Compound & System & Functional & Remark & Thermodynamic threshold (T = 0 K) [eV] \\
\hline
gas-phase dissociative electron attachment e⁻ + Me2S2 → CH3SS + CH3⁻ & parent molecule: dimethyl disulfide & B2GP-PLYP-D3(BJ)//ωB97X-D3(BJ) & not checked against measurements & 2.42 \\
electron-attachment-induced fragmentation of vapor-phase CHCl$_2$I into CCl$_2$I⁻ and neutral H & - & PBE0-D3(BJ)//ωB97X-D3(BJ) & not checked against measurements & 1.70 \\
Cl⁻ formation from gaseous ReCl$_4$ by electron-induced ion-pair dissociation, leaving ReCl$_3$⁺ & - & B2GP-PLYP-D3(BJ)//ωB97X-D3(BJ) & not checked against measurements & 7.96 \\
gas-phase dissociative electron attachment e⁻ + Ge(O)Me2 → Ge(O)Me + CH3⁻ & - & PBE0-D3(BJ)//ωB97X-D3(BJ) & not checked against measurements & 2.87 \\
gas-phase negative-ion formation process OsF + e⁻ → F + Os⁻ & - & CCSD(T)//ωB97X-D3(BJ) & not checked against measurements; includes a large, rough spin-orbit shift & 3.33 \\
gas-phase ion-pair formation e⁻ + SiMe2Cl → SiMeCl⁺ + CH3⁻ + e⁻ & - & r2SCAN-D4//ωB97X-D3(BJ) & not checked against measurements & 10.93 \\
gas-phase dissociative ionization e⁻ + Ru(PhEt)(cod) → Ru(PhEt)⁺ + cod + 2 e⁻ & PhEt: ethylbenzene, cod: 1,5-cyclooctadiene & B2GP-PLYP-D3(BJ)//ωB97X-D3(BJ) & not checked against measurements & 10.42 \\
ionizing electron–Sn(OH)$_2$ collision in the gas phase that yields the Sn(OH) cation, a neutral OH fragment and 2 free electrons & - & B2GP-PLYP-D3(BJ)//ωB97X-D3(BJ) & not checked against measurements & 10.76 \\
gas-phase dissociative electron attachment e⁻ + ZnEt(SH) → Zn(SH)⁻ + C2H5 & - & PBE0-D3(BJ)//ωB97X-D3(BJ) & not checked against measurements & 1.07 \\
gas-phase DEA reaction WF$_2$Cl$_2$ + e⁻ → WF$_2$Cl + Cl⁻ & - & ωB97M-V//ωB97X-D3(BJ) & not checked against measurements & 0.15 \\
dissociative ionization of gas-phase RuOBr$_2$ by electron impact to give RuOBr⁺ + Br + 2e⁻ & - & CCSD(T)//ωB97X-D3(BJ) & not checked against measurements; some of this molecule's thresholds have a large triples correction; a ground state's spin is unsure; spin-contaminated & 11.95 \\
dissociative attachment of a free electron to IrOI2 (gas phase, products IrI2⁻ and O) & - & r2SCAN-D4//ωB97X-D3(BJ) & not checked against measurements; includes a large, rough spin-orbit shift & 1.70 \\